According to rVV10, a two-dimensional (2D) nanosheet of HfSSe (space group P3m1) (1-layer-thick film) has an electron affinity of 5.04 eV.
According to DFT-PBE, antifluorite sodium sulphide(111) (space group Fm-3m) (d_slab = 3.8 Å) has an electron affinity of 1.66 eV.